Simulation summary

According to r²SCAN, the (0001) surface of Pb2RuI6 in P-31m, #162 has a surface energy of 0.02 J m⁻².
According to r2SCAN, with faces that a learned potential relaxed and DFT didn't, Sm2Ni2I in P6_3/mmc, #194 has a formation energy of a 5 nm nanoparticle from MLIP-relaxed slabs (no DFT relaxation) of -0.587 eV per atom.
According to r²SCAN, Li4MgPd4Al in Cmmm, #65 has a modulus of elasticity in shear of 32 GPa and a tensile modulus of 77 GPa.
According to r²SCAN, LiAgAl2S4 in I-4, #82 has a mean atomic volume of 20.5 Å³/atom.
At the r2SCAN+rVV10 level, Ag22Cu8TiTa8MoTe36Se4 in P-4, #81 shows a net magnetic moment μ of 0.00 μB/atom.
At the r²SCAN level, Zr2CuBi3 in P-4m2, #115 shows a net magnetic moment μ of 0.00 μB/atom.
At the GGA-PBEsol level, a neutral nitrogen vacancy (V_N) in NaHf2N3 in P-3m1, #164 (N-rich limit) shows a formation enthalpy of 3.91 eV.
According to r²SCAN, ScHf11N12S6 in P31m has a mean atomic volume of 14.2 Å³/atom.
At the r2SCAN+rVV10 level, HgWO4 in Pbcn, #60 shows a theoretical electronic band gap of 2.59 eV.
At the r²SCAN level, TlLa2SbO6 in P2_1/c, #14 shows a mean atomic volume of 16.5 Å³/atom.
At the r²SCAN level, the (001) surface of VReSi4 in C2/m, #12 shows a surface energy of 2.13 J m⁻².
According to r2SCAN+rVV10, SrCaSn in Pnma, #62 has a formation enthalpy of -0.82 eV per atom.